Calculated properties

## GaBr2I (P63/mmc), -1.5% biaxial strain in the (11-20) plane
HISS results
calculated minimum vertical band gap: 2.362 eV